[HSE06-D3(BJ)//r2SCAN+rVV10] alpha-cristobalite SiO2 (101) surface, single silanol coverage 4.9 /nm², reaction O-SiMe2(NMe2)* + H → O-SiMe(NMe2)(CH2)* + H2 (hydrogen abstraction by a radical; following O-H* + SiMe2(NMe2)2 → O-SiMe2(NMe2)* + HNMe2; the grafted Si is bonded to one O of the surface), surface cell area 1.63 nm² (remark: not checked against measurements): adsorption energy before reaction (negative if bound) = -0.05 eV, reaction energy (from the separated reactants to the separated products) = 0.05 eV, reaction energy (from the separated reactants to the adsorbed products, before desorption) = -0.04 eV, desorption energy of the gaseous product = 0.09 eV
[ωB97M-V//r2SCAN+rVV10 with a CCSD(T) cluster correction] β-Si3N4(0001) bearing 6.0 NH2 groups and 6.0 NH groups per nm², reaction N-H* + AlEt3 → N-AlEt2* + C2H6 (first ligand exchange), surface cell area 1.50 nm² (remark: not checked against measurements): adsorption energy before reaction (negative if bound) = -1.67 eV, reaction energy (from the separated reactants to the separated products) = -1.43 eV, reaction energy (from the separated reactants to the adsorbed products, before desorption) = -1.75 eV, desorption energy of the gaseous product = 0.32 eV
[HSE06-D3(BJ)//r2SCAN+rVV10] Si(111), with one H on each top Si atom, etch step (*Si)GeCl3 + HF(g) → *SiH + GeCl3F(g) (HF breaking the last Ge-Si back bond), 1.15 nm² cell (remark: not checked against measurements): adsorption energy before reaction (negative if bound) = -0.22 eV, reaction energy (from the separated reactants to the separated products) = 0.63 eV, reaction energy (from the separated reactants to the adsorbed products, before desorption) = 0.28 eV, desorption energy of the gaseous product = 0.35 eV